Computed values

- LiCuBe4 (space group P63mc, #186): r2SCAN net spin moment 0.0 Bohr magnetons per atom